Calculated properties

| compound | symmetry | system | theory | calculated band gap [eV] |
|---|---|---|---|---|
| tetragonal CuAgMg | P4/nmm | - | r²SCAN+SOC | 0.00 |
| IrLaGe | - | (001) thin film, thickness ≈ 10 Å, indices referred to the ordered cell, Sc substituted for the outermost La | HSE06 | 0.00 |
| rhombohedral AgAu₂PdCa₄(112̄0) | R3̄m | 10.1 Å thick | PBEsol | 0.00 |
| monoclinic CuScSrTe₃(010) | P2₁/m | 4.2 Å thick | HSE06 | 2.80 |